DFT results

Compound; Space group; Theory; Bulk modulus B0 [GPa]
DyNiGa2; Cmcm, No. 63; DFT-r2SCAN; 103
Ni3Ga2Al2; R-3m, No. 166; DFT-r2SCAN; 148
ScMgZr2; P4mm; DFT-r2SCAN; 67
K2TeO3; P-3, No. 147; DFT-r2SCAN; 27
ScHfPd4Si2; Amm2, No. 38; DFT-r2SCAN; 169
BiMgO3; R-3; DFT-r2SCAN; 132
YScNi2Ga2; P-3m1, No. 164; DFT-r2SCAN; 104
Ti2V3C4; C2/m, No. 12; DFT-r2SCAN; 235
Ca2Ag2Zn15; R-3m, No. 166; DFT-r2SCAN; 81
Mn3FeP2; Pmc21; DFT-r2SCAN; 136
TaMo2Se4S2; R3m, No. 160; r2SCAN+rVV10; 53
AuAlSn; P4/nmm, No. 129; DFT-r2SCAN; 87